Q: What does GGA-PBEsol give for Ca6SnGeO2 in P4/mmm?
A: The calculated E<sub>g</sub> is 0.00 eV.

Task: estimate the GGA-PBEsol result for a (110) slab of bcc indium metal (10.5 Å thin film).
Answer: mean nearest-neighbor separation 3.175 angstrom, film thickness (nucleus to nucleus) 7.763 angstrom and minimum distance between any two atoms 3.151 angstrom